{"compound": "thallium manganese iron sulfide TlMnFeS3", "space_group": "Pmm2, No. 25", "method": "r2SCAN", "total magnetic moment per atom [μB per atom]": 0.00}